DFT results

A neutral Fe vacancy (site 1 of 2) in Fe3Al5 in P4/mmm (32-atom cell, Al-rich) was studied in r²SCAN (remark: doubtful), where its energy of formation equals 1.04 eV. A neutral vacancy on the barium sublattice in BaMn₂Sn₂ in I4/mmm (25-atom cell, from the pure elements) was studied in PET-OMat-S (machine-learned potential), where its energy of formation equals 3.06 eV. Within AM05, a neutral vacancy on the magnesium sublattice in RbMgH₂F in P4/mmm (40-atom cell, from the pure elements) (remark: doubtful: it includes the strain energy of another functional's geometry) is found to have an energy of formation of 5.68 eV. Within GGA-PBEsol, a neutral vacancy on the copper sublattice (next to 3 Ag and 9 Cu) in Ag₄Cu₃ in R3̄m (28-atom cell, Cu-rich) is found to have an energy of formation of 1.06 eV.